First-principles data

We ran rev-vdW-DF2 on ReNbS4 in No. 187 and found that its volume is 18.4 Å³/atom.
When a sheet of MoSe2 (-1% biaxial strain in its plane) is calculated with DFT-PBEsol, the ionization energy is 5.31 eV.